First-principles data

Within PBEsol, tetragonal MnTi4Te4 (I4/m) is found to have a volume of 20.3 Å³/atom. The (10-11) surface of Fe2Co2Al (R-3m) (9.9 Å film) was studied in TM (remark: doubtful: it includes the strain energy of another functional's geometry), where its surface energy equals 3.31 J/m2. Within PET-OMat-S (machine-learned potential), the neutral indium vacancy in rhombohedral In2Au2Pd3 (R-3m) (relative to the pure elements, supercell of 28 atoms) is found to have a defect formation energy of 1.55 eV. Within BEEF-vdW, a (110)-oriented surface of orthorhombic Mo3TaTi (Fmm2) (10.4 Å thick film) (remark: doubtful: the average over energy may be far from the value at the Fermi level itself, and can even change the other way) is found to have a density of states within about 0.2 eV of the Fermi level of 1.024 states/eV per atom. An antimony dopant on a tantalum site in monoclinic WTaS3Se (Cm) (Sb doping level: 25%) was studied in r²SCAN+D3(BJ), where its lattice constant a equals 12.65 Å, its lattice constant b equals 3.283 Å, its lattice constant c equals 5.797 Å, its mean distance from the doped site to its 6 nearest neighbours equals 2.620 Å and its change in volume per atom equals 2.848 %. Within r²SCAN, W2Au10Zn3Pd (Amm2) is found to have a density of states within about 0.4 eV of the Fermi level of 0.441 states/eV per atom and an energy of mixing from WAu5Pd2 and WAu5Zn2 in the Fmmm structure of -21.65 meV/atom. Within HSE06, monoclinic V5TaC4 (C2/m) (remark: doubtful: it includes the strain energy of another functional's geometry) is found to have an energy of formation of -0.58 eV/atom. Within r²SCAN, a (010)-oriented surface of monoclinic WGeAs (C2/m) (4.9 Å thick film) is found to have a work function of 4.73 eV. Within HSE06, the neutral sulfur vacancy in hexagonal AuHf4C2S (P-6m2) (relative to the pure elements, supercell of 32 atoms) (remark: doubtful: it includes the strain energy of another functional's geometry) is found to have a defect formation energy of 4.11 eV. Within HISS+SOC, monoclinic CoLaB2 (Cc) is found to have a calculated band gap of 0.00 eV. LaPdSi (I41md) was studied in PET-OMAD-S (machine-learned potential), where its lowest optical phonon at the zone centre (negative if imaginary) equals 64.96 cm⁻¹. Within HSEsol, rhombohedral NiBiF6 (R-3) is found to have a largest spin moment on one atom of 1.597 μB. A (110)-oriented surface of tetragonal NiMgN (P4/mmm) (8.8 Å thick film) was studied in LDA (remark: doubtful: it includes the strain energy of another functional's geometry), where its surface energy equals 1.03 J/m2. The (001) surface of NiAu2CuSn2 (Immm) (12.7 Å film) was studied in PBEsol (remark: doubtful), where its density of states within about 0.2 eV of the Fermi level equals 0.559 states/eV per atom. Within HSE06, a lithium dopant on a copper site in monoclinic AuCuF5 (C2/c) (1 out of 4) (remark: doubtful: it includes the strain energy of another functional's geometry) is found to have a substitution energy of 0.22 eV. An indium dopant on a beryllium site in wurtzite BeO (P6_3mc) (1 out of 18) was studied in PBEsol+D3(BJ) (remark: doubtful), where its net spin moment of the cell equals 0.258 μB and its largest spin moment on one atom equals 0.058 μB. HfZrSn2S8 (C2/m) was studied in PET-MAD-S 1.6+D3(BJ) (machine-learned potential), where its bulk modulus equals 45 GPa. Within PET-OMat-S (machine-learned potential), orthorhombic AlGaIn2PAs3 (Fmm2) is found to have an energy of mixing from In3AlPAs3 and Ga3AlPAs3 in the Pmm2 structure of 6.005 meV/atom. The (001) surface of KAuCl4 (P21/c) (6.0 Å film) was studied in r²SCAN, where its ionization energy equals 7.00 eV. Within r²SCAN0, K2Mo2O7 (P-1) is found to have a calculated widest gap near the Fermi level of 6.093 eV and a calculated gap between filled and empty levels of 6.093 eV. Within PBEsol+D3, the (110) surface of BaZnP (C2/m) (11.7 Å film) is found to have an ionization energy of 2.67 eV. A (010)-oriented surface of orthorhombic AlGaSc3N5 (Imm2) (4.4 Å thick film) was studied in r²SCAN, where its electron affinity equals 2.46 eV. Within r²SCAN, neutral copper on the gold site (next to 4 Au and 8 Cu) in orthorhombic Cu5Au3 (Cmmm) (32-atom supercell, Cu-rich conditions) is found to have a defect formation energy of -0.02 eV. A 2D sheet of monoclinic SnTi2Hf2S10 (C2/m) (1 monolayer) was studied in rVV10, where its electron affinity equals 5.78 eV. Within M06-SX, an arsenic dopant on a sulfur site (site 3 of 5) in monoclinic Cd3Mg3S5Te (Cm) (1 out of 15) (remark: doubtful) is found to have a net spin moment of the cell of 1 μB. Ba4Zn2BiSb3 (Cm) was studied in PBEsol, where its volume equals 35.5 Å³/atom. Within MS-B86bl, the neutral vanadium vacancy (site 2 of 3) in monoclinic V3Ti5C4 (Cm) (relative to the pure elements, supercell of 36 atoms) (remark: doubtful: it includes the strain energy of another functional's geometry) is found to have a defect formation energy of 4.47 eV. A (10-10)-oriented surface of hexagonal CmCl3 (P6_3/m) (19.1 Å thick film) was studied in HSE12 (remark: doubtful: it includes the strain energy of another functional's geometry), where its surface energy equals 0.09 J/m2. Within r²SCAN+rVV10, a (001)-oriented surface of monoclinic AlAg2 (C2/c) (11.5 Å thick film) is found to have a density of states within about 0.2 eV of the Fermi level of 0.279 states/eV per atom. A (110)-oriented surface of cubic WO2 (Fm-3m) (6.9 Å thick film) was studied in PBEsol, where its surface energy equals 1.04 J/m2. A gold dopant on a palladium site in cubic PdRuP (F-43m) (1 out of 8) was studied in LAK (remark: doubtful: it includes the strain energy of another functional's geometry), where its substitution energy equals 1.42 eV. Within HSE06, the neutral oxygen vacancy (site 2 of 4) in monoclinic ScLaGe2O7 (C2) (simulation box of 33 atoms) is found to have a largest shift of a host atom of 0.221 Å.